1. reduced-density amorphous InGaZnO4 (ρ = 5.24 g cm⁻³), Zn atom (bonded to 4 O at 1.90 to 2.14 Å), quenched structure 6, no defects: DFT (r2SCAN) (remark: such values missed their lab check; a learned potential made the glass) ⁶⁷Zn quadrupolar coupling constant C_Q 30.8 MHz, quadrupole asymmetry parameter η 0.30